Simulation summary

Ti3Zn2In [P4/mmm] by HSE06 hybrid DFT → formation energy -0.16 eV/atom
CuRhTi₄ [No. 65] by HSE06 hybrid DFT → formation energy -0.41 eV/atom
MgAs₂ [No. 11] by DFT (PBEsol) → formation energy -0.18 eV/atom
InBiTa2O8 [P-1] by rVV10 (remark: doubtful: it includes the strain energy of another functional's geometry) → formation energy -2.47 eV/atom
Sn₂WZrSe₄S₄ [No. 2] by r2SCAN+D3(BJ)-ATM → formation energy -0.74 eV/atom
CaAg2O4 [I41/a] by SevenNet-l3i5 (machine-learned potential) → formation energy -0.94 eV/atom
ScK₂O₆Cl [No. 225] by r2SCAN meta-GGA → formation energy -1.10 eV/atom
Sn₅SSe₃Te [No. 160] by N12 (remark: doubtful: it includes the strain energy of another functional's geometry) → formation energy -0.35 eV/atom